Task: estimate the the study of doping limits (r2SCAN, against HSE06's band edges) result for chalcopyrite CuAlS2 [I-42d].
Answer: n-type doping limit below the CBM 1.47 eV, VBM-referenced Fermi energy at the hole-doping limit -0.28 eV and lower of the n-type and p-type doping limits -0.28 eV

Q: What does the study of doping limits (r2SCAN, against HSE06's band edges) give for cubic HfOS [P213]?
A: The n-type doping limit below the CBM is 0.01 eV, the VBM-referenced Fermi energy at the hole-doping limit is 0.56 eV and the lower of the n-type and p-type doping limits is 0.01 eV.

Task: estimate the the study of doping limits (r2SCAN, against HSE06's band edges) result for orthorhombic NS3Tb3 [Pnma].
Answer: n-type doping limit below the CBM -0.817 eV and VBM-referenced Fermi energy at the hole-doping limit 1.12 eV

Task: estimate the the study of doping limits (r2SCAN, against HSE06's band edges) result for cubic ordered Hg0.75Cd0.25Te [P-43m].
Answer: n-type doping limit below the CBM -0.694 eV and VBM-referenced Fermi energy at the hole-doping limit -0.27 eV

Q: What does the study of doping limits (r2SCAN, against HSE06's band edges) give for rhombohedral Al2Te6Zn3 [R3]?
A: The n-type doping limit below the CBM is 1.05 eV and the VBM-referenced Fermi energy at the hole-doping limit is 0.42 eV.

Q: What does the study of doping limits (r2SCAN+rVV10, against HSE06's band edges) give for tetragonal AgAlHg2Te4 [I-42m]?
A: The n-type doping limit below the CBM is 0.13 eV, the VBM-referenced Fermi energy at the hole-doping limit is 0.31 eV and the max(n-type doping limit below CBM, p-type doping limit above VBM) is 0.31 eV.

Q: What does the study of doping limits (r2SCAN, against HSE06's band edges) give for monoclinic AlCdCuTe3 [Cm]?
A: The n-type doping limit below the CBM is 0.687 eV and the VBM-referenced Fermi energy at the hole-doping limit is -0.06 eV.

Q: What does the study of doping limits (r2SCAN, against HSE06's band edges) give for Ag2SeO4 [Fddd]?
A: The n-type doping limit below the CBM is 0.20 eV.

Task: estimate the the study of doping limits (r2SCAN+rVV10, against HSE06's band edges) result for Mg2CdTe3 [Cc].
Answer: n-type doping limit below the CBM 0.20 eV, VBM-referenced Fermi energy at the hole-doping limit 0.19 eV and lower of the n-type and p-type doping limits 0.19 eV

Task: estimate the the study of doping limits (r2SCAN, against HSE06's band edges) result for Ho2Ge2O7 [Fd-3m].
Answer: n-type doping limit below the CBM 0.85 eV and VBM-referenced Fermi energy at the hole-doping limit 1.30 eV

Task: estimate the the study of doping limits (r2SCAN+rVV10, against HSE06's band edges) result for tetragonal Ag2CdSnTe4 [I-42m].
Answer: n-type doping limit below the CBM 0.13 eV and VBM-referenced Fermi energy at the hole-doping limit 0.07 eV

Task: estimate the the study of doping limits (r2SCAN, against HSE06's band edges) result for La2MgGeO6 [R-3].
Answer: n-type doping limit below the CBM 2.07 eV, VBM-referenced Fermi energy at the hole-doping limit 1.25 eV and lower of the n-type and p-type doping limits 1.25 eV

Task: estimate the the study of doping limits (r2SCAN+rVV10, against HSE06's band edges) result for rhombohedral AsInTe3 [R3m].
Answer: n-type doping limit below the CBM 0.33 eV

Task: estimate the the study of doping limits (r2SCAN, against HSE06's band edges) result for tetragonal Cd2OS [I-42d].
Answer: n-type doping limit below the CBM -1.93 eV and VBM-referenced Fermi energy at the hole-doping limit 0.63 eV

Task: estimate the the study of doping limits (r2SCAN+rVV10, against HSE06's band edges) result for tetragonal Cl2TeTl4 [I-42d].
Answer: n-type doping limit below the CBM 0.52 eV and VBM-referenced Fermi energy at the hole-doping limit 0.12 eV

Task: estimate the the study of doping limits (r2SCAN+rVV10, against HSE06's band edges) result for monoclinic Hg3In2Te6 [C2].
Answer: n-type doping limit below the CBM 0.13 eV and VBM-referenced Fermi energy at the hole-doping limit 0.34 eV